DFT results

## surface reaction Ir(acac)(CO)₂* -> Ir(CO)₂* + acac* on the (211) surface of Ir precovered with 7.7 CO per nm², 1.82 nm² cell, acac: acetylacetonate
rev-vdW-DF2 results
remark: this method missed its lab check on clean surfaces' barriers; an adsorbed state may be short-lived; it may split as it lands
activation barrier from the adsorbed reactant: 0.25 eV